Calculated properties

Crystal	Space group	System	Functional	Remark	Net p spin on the atom (in its PAW sphere) [electrons]
o-hafnia	No. 29	hydrogen at an interstitial site neighboring a titanium dopant on a hafnium site, charge +2, spin 1/2, about C1 symmetry, nucleus: O with 1 Ti at 2.07 Å, 2 Hf at 2.16 to 2.31 Å and 1 O at 2.23 Å, with the most spin	HSE06	the electron may be partly the host's own	0.448